triclinic Ti5Pb5O14 (space group P1), F at the O position, 1a position with (x, y, z) = (0.42, 0.78, 0.89); DFT-HSE06 (remark: further charges may be stable); donor level (+/0) above Ev 0.97 eV; donor level (+/0) below Ec 0.41 eV
orthorhombic AlSr3P3 (space group Cmce), Si at the Al position; DFT-HSE06 (remark: further charges may be stable); donor level (+/0) above Ev 1.76 eV; donor level (+/0) below Ec 0.03 eV
hexagonal CuLa3SiSe7 (space group P6_3), Cu vacancy defect; r²SCAN+rVV10 with HSE06 band edges (remark: further charges may be stable); acceptor level (0/-) above Ev 0.28 eV; acceptor level (0/-) below Ec 2.00 eV
triclinic FeSi4As4 (space group P1), Si vacancy defect, 1a position with (x, y, z) = (0.24, 0.35, 0.44); r²SCAN with HSE06 band edges (remark: further charges may be stable); triple acceptor level (2-/3-) above Ev 1.52 eV; triple acceptor level (2-/3-) below Ec 0.23 eV
tetragonal Pt4ZrHf2Sb4 (space group I-42m), Te at the Sb position, Wyckoff position 4c at (0, 0.5, 0); DFT-HSE06 (remark: further charges may be stable); donor level (+/0) above Ev 1.44 eV; donor level (+/0) below Ec 0.03 eV
monoclinic BiSb7Te12 (space group C2/m), Sn at the Sb position, Wyckoff position 8j (0.15, 0.38, 0.19); r²SCAN+rVV10 with HSE06 band edges; acceptor level (0/-) above Ev 0.00 eV; acceptor level (0/-) below Ec 0.48 eV
wurtzite aluminum nitride, Pd at the Al position; DD-RSH-CAM; double acceptor level (-/2-) above Ev 4.22 eV; double acceptor level (-/2-) below Ec 2.26 eV; triple acceptor level (2-/3-) above Ev 5.25 eV; triple acceptor level (2-/3-) below Ec 1.22 eV
ferroelectric orthorhombic hafnium oxide, Rh at the Hf position; DD-RSH-CAM (remark: further charges may be stable); double acceptor level (-/2-) above Ev 4.10 eV; double acceptor level (-/2-) below Ec 3.09 eV; triple acceptor level (2-/3-) above Ev 5.12 eV; triple acceptor level (2-/3-) below Ec 2.07 eV